Calculated properties

We ran LAK on r2SCAN geometries on β-Ga₂O₃:Mn (C2/m) with [Mn] = 1.6×10²¹ cm⁻³ (4.17% of the Ga sites) (r2SCAN cell dimensions of the dopant-free crystal, periodic neutral dopants on 6-coordinate sites with O ligands, local point group m, spin-orbit effects excluded) (remark: not checked against measurements; another form is close in energy, and other methods may prefer it) and found that its centre energy of the second-lowest minority-spin Mn d band in the conduction band relative to Ev is 5.30 eV, its energy of the bottom of the second-lowest minority-spin manganese d level in the conduction band above the valence-band maximum is 5.10 eV, its upper edge of the second-lowest minority-spin Mn d level in the conduction band relative to the VBM is 5.41 eV, its fractional occupancy of the second-lowest Mn d-derived level in the conduction band, minority spin is 0.0 % and its percentage of the second-lowest minority-spin Mn d level in the conduction band localized on Mn is 65 %.